{"compound": "monoclinic IrPdNi₂Si₄", "space_group": "Pm, no. 6", "method": "BLYP", "D(E) averaged from about 0.2 eV below to about 0.2 eV above E_F [states/eV per atom]": 0.263}
{"compound": "Au", "method": "GGA-PBE", "D(E) averaged from about 0.2 eV below to about 0.2 eV above E_F [states/eV per atom]": 0.283, "mean magnitude of the group velocity on the Fermi surface [10⁵ m/s]": 13.43, "polycrystalline shear modulus in the Voigt-Reuss-Hill approximation [GPa]": 20.59, "aggregate Young's modulus Y (VRH) [GPa]": 59.00, "stiffness matrix element C11 [GPa]": 162.2, "stiffness matrix element C12 [GPa]": 137.9, "measured": "shear modulus = 28 GPa (fcc, 293 K), Young's modulus = 79 GPa (annealed), C11 = 196 GPa (single crystal), C12 = 157 GPa (fcc, single crystal, 298 K)"}
{"compound": "orthorhombic V₂S₅", "space_group": "Cmmm, no. 65", "system": "optimized from a Cmmm geometry", "method": "r²SCAN", "D(E) averaged from about 0.2 eV below to about 0.2 eV above E_F [states/eV per atom]": 0.410, "spin polarisation in the vicinity of the Fermi level [%]": 64.12, "largest local magnetic moment (spin contribution) [Bohr magnetons]": 1.134}
{"compound": "rhombohedral Hf₄WC₅", "space_group": "R-3m, no. 166", "method": "GGA-PBE", "D(E) averaged from about 0.2 eV below to about 0.2 eV above E_F [states/eV per atom]": 0.193}